Computed values

r2SCAN+U gives Sr3VO5 in P4/ncc a formation enthalpy of -3.0 eV per atom.
DFT-r2SCAN predicts that W5SrGe3 in P-1 has a calculated bandgap energy of 0.0 eV.
r2SCAN+U gives Fe2BiSbO8 in Imm2 a site magnetic moment (max.) of 3.99 Bohr magnetons, a net magnetization of 0.00 T and an E(lowest non-FM order) − E(FM) of -102.5 meV per magnetic atom.
DFT-r2SCAN gives PtGaAlO5 in P2/c a crystallographic density Dx of 7.74 g/cc and a cohesive energy per atom of 5.19 eV per atom.
r2SCAN+U gives Ni7Fe22O40 in P2 an atomic volume of 11 A^3/atom.
DFT-r2SCAN predicts that RhMg2As in P63/mmc has a magnetic moment per atom of 0.0 μB/atom.
r2SCAN+rVV10 predicts that Zn2Cu18O15 in C2 has a rigidity modulus of 21 GPa and a Young's modulus (Y) of 59 GPa.
DFT-r2SCAN predicts that a (11-22) slab of Co3Se4 in P-31m has an electron work function of 5.3 eV.
DFT-HSE06 predicts that AlSi4C4N in R3m has a calculated bandgap energy of 2.7 eV.
DFT-r2SCAN gives Zr3CsF13 in P-3m1 a rigidity modulus of 22 GPa and a Young's modulus (Y) of 58 GPa.
r2SCAN+rVV10 predicts that In2SiSe5 in C2221 has an atomic volume of 28 A^3/atom.
r2SCAN+rVV10 predicts that PdFeSb2 in P-3m1 has a rigidity modulus of 37 GPa and a Young's modulus (Y) of 99 GPa.
DFT-HSE06 predicts that Ru2SrK2O7 in I4/mmm has a calculated bandgap energy of 1.9 eV.
DFT-r2SCAN predicts that Co10FeB3 in Fm-3m has a crystallographic density Dx of 8.13 g/cc, an energy relative to competing phases of 71 meV atom⁻¹, a cohesive energy per atom of 5.12 eV per atom and a Fermi-level density of states of 0.95 per eV per atom.
r2SCAN+rVV10 predicts that BiMo3 in C2/m has an atomic volume of 20 A^3/atom.
r2SCAN+rVV10 predicts that Er(OH)Se in Pnma has an atomic volume of 16 A^3/atom.
DFT-r2SCAN gives Os2MnB in R3m an atomic volume of 12 A^3/atom.
DFT-r2SCAN gives TiCrC2 in P63/mmc (no spin) a calculated bandgap energy of 0.0 eV.
DFT-r2SCAN gives Al3Pd2Fe in P4/mmm a rigidity modulus of 76 GPa and a Young's modulus (Y) of 195 GPa.
PET-OMat, harmonic, on a structure that the potential relaxed and DFT didn't predicts that MoCoF7 in Imma has a frequency of the softest zone-centre optic mode with a machine-learning interatomic potential (negative when imaginary) of 25 cm^-1, a MLIP highest zone-center phonon frequency without the non-analytical correction of 702 cm^-1, a lowest phonon frequency at cell-doubling wavevectors from a machine-learning potential (negative if imaginary) of -21 cm^-1, a frequency of the most unstable phonon mode with a machine-learned interatomic potential (negative, or 0 if all modes are stable) of -21 cm^-1 and an upper limit of the phonon spectrum predicted by an ML potential of 710 cm^-1.
r2SCAN+U gives TiGa3O6 in P-1 a formation enthalpy of -2.4 eV per atom.
DFT-r2SCAN predicts that the (10-1) surface of Ga2O3 in Cc (remark: may be polar) has a surface energy per unit area of 1.1 J/m^2.
DFT-r2SCAN predicts that Re4ZrB5 in Cmcm has a magnetic moment per atom of 0.0 μB/atom.
r2SCAN+rVV10 predicts that Ru3Se5F2 in P21 has an E(lowest non-FM order) − E(FM) of -9 meV per magnetic atom.